Simulation summary

pristine (010) facet of Pnma NiSi (smallest lattice constant b), C atom (in C2H5Ga; bonded to 3 H and C) of reacted GaEt3 (split into C2H5Ga (on Ni) and 2 × C2H5 (on Si)), coverage = 0.89/nm2 / PBEsol ΔSCF on r2SCAN+rVV10 geometries (remark: not checked against measurements; the thin slab distorts; the surface is metastable, as it has a lower form; other products may be lower) / ΔEB(C 1s) relative to C bonded to 3 H and C in GaEt3(g), after adding the adsorbate-free surface's work function Φ -0.64 eV
hydroxylated monoclinic HfO2(-111), with 2.3 terminal OH and 2.3 bridging OH per nm², C atom (bonded to 2 H, C and Si) of intact adsorbed Si(nPr)(OMe)3, coverage 0.76 per nm² / r2SCAN ΔSCF on r2SCAN+rVV10 geometries (remark: not checked against measurements) / core-level C 1s binding-energy shift (relative to C bonded to 2 H, C and Si in gaseous Si(nPr)(OMe)3) -0.90 eV / initial-state part of the C 1s shift (relative to C bonded to 2 H, C and Si in gaseous Si(nPr)(OMe)3) 0.25 eV / final-state (screening) part of the C 1s shift (relative to C bonded to 2 H, C and Si in gaseous Si(nPr)(OMe)3) -1.15 eV
(110) surface of molybdenum with a 2×1 superstructure of oxygen in threefold hollows at half-monolayer coverage, C atom (in C8H8O2Ru; bonded to O and Ru, and to 3 Mo of the surface) of reacted tricarbonyl(1,3-cyclohexadiene)ruthenium (split into C8H8O2Ru (on Mo and O) and CO (on Mo)), coverage = 0.89/nm2 / RPBE ΔSCF on r2SCAN+rVV10 geometries (remark: not checked against measurements; other products may be lower) / core-level C 1s binding-energy shift (relative to C bonded to O and Ru in gaseous Ru(chd)(CO)3, after adding the adsorbate-free surface's work function) -2.62 eV
4H-SiC, F-on-C substitution (F(C)), 4H polytype, charge +1, on the C site with 4 Si at 1.89 Å, atom: C with 4 Si at 1.86 to 1.91 Å, 3.2 Å from the defect / r2SCAN ΔSCF (remark: such values missed their lab check) / ΔEB(C 1s) relative to the same site in the perfect lattice 0.79 eV / C 1s core-level shift with respect to the site-averaged pristine bulk value 0.76 eV / initial-state C 1s binding-energy shift with respect to the corresponding site in the pristine crystal 0.85 eV / core-hole screening component of the carbon 1s XPS chemical shift vs. the same crystallographic site in the defect-free crystal -0.06 eV
clean (0001) surface of β-Si3N4, C atom (bonded to 3 H and N; 1.9 Å above the adsorbate-free surface's top heavy atom) of intact adsorbed SiMe3(NMe2), coverage = 0.67/nm2 / PBEsol ΔSCF on r2SCAN+rVV10 geometries (remark: not checked against measurements; the surface is metastable, as it has a lower form; at best metastable, as a reacted form is lower) / C 1s binding energy shift vs. C bound to 3 H and N in gas-phase DMATMS -0.21 eV
clean (10-10) surface of AlN, C atom (in C2H5O; bonded to 3 H and C) of reacted EtOH (split into C2H5O (on Al) and H (on N)), coverage = 1.08/nm2 / HSE06 ΔSCF on r2SCAN+rVV10 geometries (remark: not checked against measurements; other products may be lower) / core-level C 1s binding-energy shift (relative to C bonded to 3 H and C in gaseous EtOH) -1.00 eV
amorphous SiO2 after drying, with 1.4 free OH/nm² and exposed, strained Si centers, C atom (bonded to 3 H and C) of intact adsorbed acetic acid, coverage = 0.69/nm2 / HSE06 ΔSCF on r2SCAN+rVV10 geometries (remark: not checked against measurements; one small patch, and a learned potential made the glass; the surface is metastable, as it has a lower form; at best metastable, as a reacted form is lower) / ΔEB(C 1s) relative to C coordinated by 3 H and one C in AcOH gas 0.86 eV
Ru(0001), with a quarter layer of O in hcp hollows (2×2), C atom (in C6H5S; bonded to H and 2 C, and to Ru of the surface; C-C 1.41 to 1.44 Å, C-surface Ru 2.36 Å) of reacted PhSH (split into C6H5S (on O and Ru) and H (on Ru)), coverage 0.99 per nm² / RPBE ΔSCF on r2SCAN+rVV10 geometries (remark: not checked against measurements; other products may be lower) / core-level C 1s binding-energy shift (relative to C bonded to H and 2 C in gaseous PhSH, 1.39 and 1.40 Å from its heavy neighbours, after adding the adsorbate-free surface's work function) -0.78 eV
clean Si(100)-p(2×2) with buckled dimers, C atom (bonded to O and Co; one of 2 alike) of intact adsorbed CoCp(CO)2, coverage = 0.85/nm2 / PBEsol ΔSCF on r2SCAN+rVV10 geometries (remark: not checked against measurements; partly dissociated, with a bond stretched by over 18%; less sure, as electrons probably drifted into a level that the hole pulls down) / core-level C 1s binding-energy shift (relative to C bonded to O and Co in gaseous CoCp(CO)2) -0.66 eV
clean (111) surface of copper, C atom (in CH3In; bonded to 3 H and In) of reacted InMe3 (split into CH3In (on Cu) and 2 × CH3 (on Cu)), coverage = 1.14/nm2 / RPBE ΔSCF on r2SCAN+rVV10 geometries (remark: not checked against measurements; other products may be lower; the hole is probably overscreened in this small cell; a charge-transfer final state, so the main line may lie higher) / C 1s XPS chemical shift vs. gas-phase In(CH3)3 (C bonded to 3 H and In) after adding the surface's pre-adsorption work function -0.71 eV
bare RuAl(110), C atom (bonded to 3 H and C) of intact adsorbed acetylacetone (enol), coverage 1.00 per nm² / RPBE ΔSCF on r2SCAN+rVV10 geometries (remark: not checked against measurements) / core-level C 1s binding-energy shift (relative to C bonded to 3 H and C in gaseous Hacac, 1.49 Å from its heavy neighbour, after adding the adsorbate-free surface's work function) -1.70 eV
ZnO(10-10) (wurtzite, clean surface), C atom (in C2H6N; bonded to 3 H and N; one of 2 alike) of the adsorbed product of the step SiMe3(NMe2) → SiMe3* + NMe2*, coverage = 0.75/nm2 / HSE06 ΔSCF on r2SCAN+rVV10 geometries (remark: not checked against measurements; the product may have lower forms) / C 1s binding energy shift vs. C bound to 3 H and N in gas-phase DMATMS -1.13 eV